First-principles data

PBEsol run on Ir2TiAl4 in R-3m, on the lattice of Ir2CuAl4 (remark: without LO-TO splitting) finished: top zone-centre optical mode = 418 cm⁻¹
HSE06 run on rock-salt indium nitride, uniaxial [110] strain of +3% finished: computed smallest valence-to-conduction band gap at the same k-point = 1.564 eV, E_strained − E_unstrained = 9.482 meV/atom, tension-positive uniaxial stress = 7.897 GPa [observed: unstrained InN (P63mc): band gap 0.7 eV (approximate)]
r²SCAN run on Au2Cu2SnSb in I4mm, +2% biaxial strain in the (001) plane finished: out-of-plane strain ε_⊥ for the (001) orientation = -2.225 %
r2SCAN+SOC run on tetragonal Cu4SbSn in P4/mmm, with the lattice vectors of Ag4SnSb finished: D(E) averaged from about 0.2 eV below to about 0.2 eV above E_F = 0.401 states/eV per atom
AM05+SOC run on MgCuF4 in P21/c finished: net magnetic moment μ = 0.2 μB per atom
HSE06 run on monoclinic ordered MgPb2S1.5Se1.5 in Cm finished: computed VBM–CBM gap = 1.0 eV
PBEsol run on tetragonal Al4GaN2P3 in I-4m2, -1.6% (001) biaxial strain (remark: without LO-TO splitting) finished: top zone-centre optical mode = 592 cm⁻¹
vdW-DF-C09 run on PtNiCuAl3 in P3m1 finished: cell volume per atom = 13 Å^3/atom
r²SCAN run on CsAlSe2 in C2/c (remark: without LO-TO splitting) finished: top zone-centre optical mode = 441 cm⁻¹
PBEsol run on cubic MgNi2Ta in Fm-3m finished: cell volume per atom = 14 Å^3/atom
r²SCAN run on monoclinic ordered Sc0.5In0.25Al0.25N in Pm, +0.5% (010) biaxial strain finished: longest In bond length in the first coordination shell = 2.219 angstrom, out-of-plane strain ε_⊥ for the (010) orientation = -0.473 %
r²SCAN run on orthorhombic AgCsO2 in Pmmm finished: formation energy = -0.7 eV/atom
vdW-DF-cx run on orthorhombic AlCsSSe in Ama2 (remark: doubtful: it includes the strain energy of another functional's geometry) finished: formation energy = -1.3 eV/atom
r²SCAN run on Ta2Si3C5 in P3m1, -0.75% uniaxial strain along [0001] finished: cell volume per atom = 12 Å^3/atom
HISS run on tetragonal potassium selenate in I4/mmm finished: computed VBM–CBM gap = 2.5 eV
PET-OMAD-S (machine-learned potential) run on tetragonal indium arsenate in I41/amd finished: K_0 = 137 GPa
SevenNet-l3i5 (machine-learned potential) run on rhombohedral Ba2CuZn in R3m, P = 1.5 GPa finished: cell volume per atom = 36 Å^3/atom
HSE06 run on monoclinic Al6NbTi4W in C2/m finished: K_0 = 140 GPa
PBEsol+SOC run on tetragonal Cu2FeIn4 in I4/mmm (remark: not the ground state) finished: net magnetic moment μ = 0.2 μB per atom
optPBE-vdW run on InGaZnO4 in R3m, -1.5% uniaxial strain along [11-20] finished: cell volume per atom = 12 Å^3/atom
HSE06 run on rhombohedral CoH6Pt in R-3 finished: lowest q = 0 optical phonon frequency ν_opt (minus sign if imaginary) = 186.4 cm⁻¹
PBEsol run on monoclinic ordered Rb0.5K1.5ZnAsH in Pm, uniaxial [001] strain of -2.4% (remark: without LO-TO splitting) finished: top zone-centre optical mode = 1295 cm⁻¹
r²SCAN run on CaAl2Se3S in Ccc2 finished: ε_s = 13
PBEsol run on trigonal Al4CuRh in P3m1 finished: cell volume per atom = 15 Å^3/atom
LDA run on orthorhombic ordered Zn0.25Cd0.75Se0.25Te0.75 in Pmm2 finished: computed VBM–CBM gap = 0.6 eV
GAM run on RuSn2 in I4/mcm finished: formation energy = -0.2 eV/atom
PBEsol run on hexagonal ordered AgGa0.5Al0.5O2 in P-6m2 (remark: doubtful: two programs disagree under PBEsol) finished: harmonic average of the effective mass of holes over crystal directions = 1.176 m_0
PBEsol run on ScAlN2 in C2/m finished: computed smallest valence-to-conduction band gap at the same k-point = 2.440 eV
PBEsol run on tetragonal MgPtSc in I4mm finished: K_0 = 87 GPa
HSE06 run on rhombohedral Al5As4Bi3In2 in R3m finished: computed VBM–CBM gap = 0.0 eV
r²SCAN run on GaB2P3 in P3m1, at 4 GPa finished: cell volume per atom = 14 Å^3/atom
RS-DDH run on titanite-type CaGe2O5 in C2/c finished: computed smallest valence-to-conduction band gap at the same k-point = 5.681 eV